Simulation summary

Formula	Space group	Case	Functional	Remark	Result
N on O's site in amorphous InGaZnO4 of low density (4.75 g/cm³)	-	at an O site originally bonded to Ga at 1.82 Å, In at 2.15 Å, In at 2.16 Å, Fermi level at the conduction band minimum, against ½N2 and ½O2	r²SCAN	a learned potential made the glass; not checked against measurements, and a related check on crystals missed; a single hole may be bound too weakly; one site in one model	E<sub>f</sub> (q = 0) 4.56 eV
the gas-phase dissociative ionization e⁻ + Si(CH2Ph)(OMe)3 → Si(CH2Ph)(OMe)2⁺ + OCH3 + 2 e⁻	-	-	B2GP-PLYP-D3(BJ)//ωB97X-D3(BJ)	not checked against measurements	thermodynamic threshold (T = 0 K) 10.96 eV
Si-C bond-breaking step in wet etching of low-k SiCOH (modeled by the SiF<sub>3</sub>-CH<sub>3</sub> cluster) by aqueous HF<sub>2</sub>⁻	-	4 extra explicit H2O, [etchant] = 1 M, associative pathway	r2SCAN-D4/SMD//B3LYP-D4	this method missed its lab check; the change with temperature is unreliable	common logarithm of the transition-state theory (TST) rate per bond per second in 1 molar etchant at 80 °C -2.6
the gas-phase dissociative electron attachment e⁻ + Ta(CF3)F4 → Ta(CF3)F3 + F⁻	-	-	ωB97M-V//ωB97X-D3(BJ)	not checked against measurements	thermodynamic threshold (T = 0 K) 2.61 eV
capture of a free electron by vapor-phase H<sub>3</sub>PO<sub>4</sub> with dissociation to PO(OH)<sub>2</sub>⁻ + OH	-	parent molecule: phosphoric acid	ωB97M-V//ωB97X-D3(BJ)	not checked against measurements	thermodynamic threshold (T = 0 K) 2.72 eV
a-InGaZnO (In:Ga:Zn = 3:1:2)	-	Zn atom (neighbours O at 1.90, 1.93, 1.98 and 2.00 Å; nearest metal In at 2.74 Å; 3.99 Å from the defect) at interstitial H (charge +1; as a hydroxyl; nearest metals In at 2.6 Å, In at 2.6 Å, In at 2.7 Å, Ga at 2.8 Å and Ga at 2.9 Å)	r2SCAN ΔSCF	not checked against measurements; a learned potential made the glass; without the cell's charged background, about 0.2 eV higher per unit of positive charge	ΔE<sub>B</sub>(Zn 2p) with respect to the pristine-film Zn average -0.49 eV
amorphous SiO2 with 4.1 OH per nm²	-	reaction O-H* + Ru(tmm)(CO)3 → O-Ru(CO)3(tmm·H)* (Ru(tmm)(CO)3 = tricarbonyl(trimethylenemethane)ruthenium) at a full inhibitor layer of butylphosphonic acid (bound by BuPO3H2 + OH* → PC4H10O3* + H2O; 3.4 per nm²), less one molecule per cell,, 1.45 nm² cell	r2SCAN+rVV10	one patch of a glass that a learned potential made; the slab has a lower form	QTAIM charge of the reacting O atom at the transition state -1.52 e; QTAIM charge of the reacting H atom at the transition state 0.29 e; QTAIM charge of the reacting Ru atom at the transition state 0.97 e; QTAIM charge of the reacting C atom at the transition state -0.18 e
gas-phase dissociation BH2(SiMe3)⁻ → BH(SiMe3)⁻ + H	-	-	ωB97M-V//ωB97X-D3(BJ)	not checked against measurements	energy of dissociation at 0 K 4.07 eV
θ-Al2O3	C2/m	vacancy of O, in its lowest form at each charge	HSE06	not checked against measurements	(0/-) charge transition level above the VBM 6.52 eV; dε(0/-1)/dP, referenced to the VBM 18 meV/GPa; pressure dependence of the (0/-1) level depth below E<sub>C</sub>, d(E<sub>C</sub> − E<sub>T</sub>)/dP 27 meV/GPa
gaseous cyclo[C(CH2CH3)(SiI3)CHCHCHCH]	-	-	PBE0-D3(BJ)	-	shortest carbon-hydrogen distance 1.080 Å; largest C-H bond distance 1.09 Å; nearest-neighbor C-C distance 1.350 Å; longest C–C bond distance 1.53 Å; d_Si-C 1.92 Å; shortest silicon-iodine distance 2.430 Å
a-GaZnO (Ga:Zn = 1:5)	-	Ga atom (bonded to 4 O; 3.45 Å from the defect) at an O vacancy holding two H (charge 0; as two H on metals; the missing O was bonded to 4 Zn; nearest metals Zn at 1.7 Å, Zn at 1.8 Å, Zn at 2.8 Å, Zn at 2.9 Å and Zn at 3.7 Å)	r²SCAN	not checked against measurements; a learned potential made the glass; with the core hole its sign may differ	initial-state Ga 1s core-level shift (CLS) from the mean Ga binding energy in the defect-free film 0.28 eV; initial-state Ga 1s core-level binding energy shift relative to the same atom in the defect-free structure 0.03 eV
Cl-passivated Si(001)-2×1	-	band of the antisymmetric Si-Cl stretch of Cl bonded to Si (2 modes per cell) at the reacting site after the step SiCl2(g) + Cl* → SiCl3* (at a surface Si atom), lateral cell size 2.4 nm²	PBEsol	not checked against measurements; the product may have lower forms; rough, from few k-points	per-cell infrared absorption intensity summed over x and y in the surface plane 220 km/mol
bare Ru(0001)	-	reaction [C4H9S]* + AlMe2(OiPr) → Me* + [C4H9S]AlMe(OiPr) (AlMe2(OiPr) = isopropoxodimethylaluminium) at a full inhibitor layer of butanethiol (bound by BuSH → C4H9S* + ½ H2; 5.7 per nm²), 1.57 nm² cell, gas at 10 Pa	transition-state theory on r2SCAN+rVV10	not checked against measurements; from a constrained structure, not a true saddle; with estimated vibrations	common logarithm of the net per-site reaction rate in s⁻¹ at 150 °C, competition from other reactions ignored -22.7; common logarithm of the net per-site reaction rate in s⁻¹ at 250 °C, competition from other reactions ignored -18.8; common logarithm of the net per-site reaction rate in s⁻¹ at 350 °C, competition from other reactions ignored -16.2
bare (100) face of MgO	-	C atom (in CHO2; bonded to H and 2 O) of reacted HCOOH (split into CHO2 (on Mg) and H (on O)), coverage = 0.71/nm2	r2SCAN ΔSCF on r2SCAN+rVV10 geometries	other products may be lower; less sure, as electrons probably drifted into a level that the hole pulls down	carbon 1s ionisation energy referred to the adsorbate-free surface's vacuum level after calibration against a single measured line 292.79 eV
SiH2N(C(CH3)(NCH3))(CH3) adsorbed on Ru/Si-terminated CsCl-type RuSi(110)	-	-	rev-vdW-DF2	-	d<sub>min</sub>(N–Si), adsorbate N to surface Si 1.92 Å; d<sub>min</sub>(Si–Ru), adsorbate Si to surface Ru 2.32 Å; shortest bond between an Si atom of the adsorbate and an Si atom of the surface 2.88 Å; d<sub>min</sub>(H–Ru), adsorbate H to surface Ru 1.74 Å; longest C–N bond in the adsorbed species 1.47 Å; intra-adsorbate C–C bond length 1.50 Å
amorphous Si<sub>3</sub>N<sub>4</sub> with 4.3×10¹⁴ cm⁻² NH<sub>2</sub> and 4.3×10¹⁴ cm⁻² NH	-	H2O adsorbed on a full inhibitor layer of HCOOH (bound by HCOOH + NH2* → CHO2* + NH3; 4.3 per nm²), 1.16 nm² surface unit cell, gas-phase pressure of 10 Pa	transition-state theory on r2SCAN+rVV10	this method missed its lab check on layers' densities and losses; one patch of a glass that a learned potential made; the slab has a lower form	log10 θ<sub>mol</sub>,eq (fractional, non-reactive) at 250 °C -6.4
Mg/Zr co-doped rocksalt GaN with 8.33% Mg and 8.33% Zr on the cation sites	-	zero external stress, random alloy modelled by one Ga<sub>40</sub>Mg<sub>4</sub>Zr<sub>4</sub>N<sub>48</sub> SQS	PBEsol	the same calculation in r2SCAN+rVV10 missed its lab check	total energy relative to the wurtzite structure 593.0 meV per formula unit
m-Hf<sub>0.5</sub>Zr<sub>0.5</sub>O<sub>2</sub> (-111) slab in vacuum (P21/c, 5 cation layers)	-	alternating planes of hafnium and zirconium, uptake of 1 HF per 44 Å² cell on each face	r2SCAN+rVV10	not checked against measurements; sensitive to the arrangement of H	average cation Bader charge in cation layer 1 (counted from the surface with the higher vacuum level) 2.66 e; average cation Bader charge in cation layer 2 (counted from the surface with the higher vacuum level) 2.67 e; average cation Bader charge in cation layer 3 (counted from the surface with the higher vacuum level) 2.66 e; average cation Bader charge in cation layer 4 (counted from the surface with the higher vacuum level) 2.67 e; average cation Bader charge in cation layer 5 (counted from the surface with the higher vacuum level) 2.66 e
ionizing electron–Mg(O<sub>2</sub>CH)<sub>2</sub> collision in the gas phase that yields the Mg(O<sub>2</sub>CH) cation, a neutral O<sub>2</sub>CH fragment and 2 free electrons	-	-	r2SCAN-D4//ωB97X-D3(BJ)	not checked against measurements	thermodynamic threshold (T = 0 K) 12.31 eV
niobium(II) sulfide	P-6m2	-	HSE06	not checked against measurements	ballistic-limit conductance per cross-sectional area, current crossing the (0001) plane 1.07 ×10¹⁵ S/m²; ballistic-limit conductance per cross-sectional area, current crossing the (10-10) plane 0.835 ×10¹⁵ S/m²; ballistic-limit conductance per cross-sectional area, current crossing the (11-20) plane 0.839 ×10¹⁵ S/m²; ballistic-limit conductance per cross-sectional area, current crossing the (10-11) plane 0.952 ×10¹⁵ S/m²; mean ballistic G/A, averaged over all planes 0.925 ×10¹⁵ S/m²
reaction SiH3N(CH3)2* → SiH2N(CH3)2* + H* on Ni-terminated δ-Ni2Si(100) (axes b < a < c) precovered with 1.3 iPr-amd per nm²	-	1.57 nm² cell, iPr-amd: N,N'-diisopropylacetamidinate	optB88-vdW//rev-vdW-DF2	the same calculation in rev-vdW-DF2 missed its lab check on clean surfaces' barriers; the layer rearranges into a higher form than its reference, and a lower one may exist; the clean surface's cell may differ in width	ΔE<sub>a</sub>,app (covered − clean), with gas-phase reference states 0.61 eV
Mg-doped wurtzite ZnO with Mg on 50% of cation sites	-	biaxially strained (-1%) (0001) film, single Zn<sub>24</sub>Mg<sub>24</sub>O<sub>48</sub> SQS, coherent polarization reversal through the layered hexagonal phase	HSE06 on r2SCAN+rVV10 geometries	not checked against measurements	ferroelectric switching energy barrier 267.7 meV per formula unit
the gas-phase reaction GeCl2(NHMe2) → GeCl2 + HNMe2	-	-	a collision-limit estimate on CCSD(T)//PBE0-D3(BJ)	not checked against measurements	upper-limit estimate of log10(k<sub>∞</sub> / s⁻¹) at T = 200 °C 6.0; upper-limit estimate of log10(k<sub>∞</sub> / s⁻¹) at T = 300 °C 8.2; upper-limit estimate of log10(k<sub>∞</sub> / s⁻¹) at T = 400 °C 9.7
clean (0001)-oriented surface of La<sub>2</sub>O<sub>3</sub> in the hexagonal phase	-	reaction La* + 3 Hhfac(g) → La vacancy holding 3 H + La(hfac)3(g) at a top La atom (originally bonded to 6 O), lateral cell area of 1.20 nm²	HSE06-D3(BJ)//r2SCAN+rVV10	r2SCAN+rVV10 missed its lab check on which materials etch	overall reaction energy per atom removed -2.24 eV